Calculated properties

- C interstitial at the asymmetric Σ75 (3 -4 0)/(2 -11 10) grain boundary in fcc Rh (misorientation 52.2°), MLIP stability rank 3/141 (rank 1 most stable), solute coverage 0.92 atoms/nm²: r2SCAN meta-GGA (remark: not checked against measurements) segregation energy E_seg, referenced to the lowest-energy site in bulk Rh (negative means segregation is favorable) -0.76 eV